DFT-PBEsol predicts that WMoTiC3 in P-6 has an elastic constant C33 of 809.0 GPa, an elastic constant C44 of 160.3 GPa, a Hill-averaged Poisson ratio of 0.264, a longitudinal sound speed in the polycrystalline material of 7.568 km/s, a transverse wave speed cT in a polycrystalline solid of 4.285 km/s and a ΘD (elastic) of 652.3 K.